formula  case  theory  remark  core-level W 4f7/2 binding energy (from the Fermi level, calibrated to one measured line) [eV]  core-level W 4f7/2 binding-energy shift (relative to the substrate's own line) [eV]  initial-state part of the W 4f7/2 shift (relative to the substrate's own line) [eV]  final-state (screening) part of the W 4f7/2 shift (relative to the substrate's own line) [eV]
half-monolayer (2×1) phase of O in triply coordinated sites on W(110)  surface W atom (bonded to 10 W, and to Cl and Hf of the adsorbate; 1.1 Å below the adsorbate-free surface's top heavy atom) beside the adsorbed product of the step HfCl4 → HfCl3* + Cl*, at a coverage of 0.88/nm²  r2SCAN ΔSCF on r2SCAN+rVV10 geometries  its lab check passed, but had no case like this; the product may have lower forms  31.26  -0.13  0.04  -0.17